First-principles data

[GGA-PBEsol] amorphous InGaZnO4 with no adsorbates, band of the Ga-C stretch of CH3 bonded to Ga (one mode per cell) at the reacting site before the step AlMe2* → AlMe* + Me* (earlier: AlMe3 monomer dissociates at its bond to Me), slab model with a cell area of 1.2 nm² (remark: one small patch, and a learned potential made the glass): average length of the bonds undergoing the stretching vibration = 1.938 angstrom
[r2SCAN+rVV10] (-111) facet of monoclinic HfO2 hydroxylated to 2.3 terminal and 2.3 bridging OH sites per nm², band of the Hf-O stretch of OH bonded to two Hf (mixed with the bend of OH bonded to two Hf; the higher in wavenumber of 2 such; one mode per cell) at the reacting site after the step O-H* + HfBr4 → O-HfBr3* + HBr, slab model with a cell area of 1.3 nm² (remark: not checked against measurements; the product may have lower forms; less sure, as it couples to atoms that were held): absolute IR intensity A per cell (E-field perpendicular to the surface) = 0.2 km/mol